Calculated properties

With r2SCAN meta-GGA, we obtain for C5GeSi4 [Cm, #8] a ρ_calc of 3.827 g/cc, a mean nearest-neighbor separation of 1.890 angstrom, a cell parameter a of 10.31 angstrom, a lattice parameter b of 3.110 angstrom, a unit-cell edge length c of 7.618 angstrom and a β (conventional cell) of 119.5 degrees.
Calculations on AlCuIrZr [P4/nmm, #129] with r2SCAN meta-GGA yield a ρ_calc of 9.949 g/cc and a mean nearest-neighbor separation of 2.622 angstrom.
Calculations on O11Sb2SrTa2 [Cm, #8] with HSE06 hybrid DFT yield a ρ_calc of 5.821 g/cc, a mean nearest-neighbor separation of 1.908 angstrom, a cell parameter a of 9.347 angstrom, a lattice parameter b of 5.863 angstrom, a unit-cell edge length c of 9.372 angstrom and a β (conventional cell) of 105.1 degrees.
With DFT (PBEsol), we obtain for Fe3N [P-6m2, #187] a ρ_calc of 8.331 g/cc, a mean nearest-neighbor separation of 2.052 angstrom, a cell parameter a of 2.554 angstrom, a unit-cell edge length c of 6.404 angstrom and an average Fe-site bond length (first coordination sphere) of 2.313 angstrom. Experimentally, Fe3N (P6322) has a density of 7.36 g/cm³.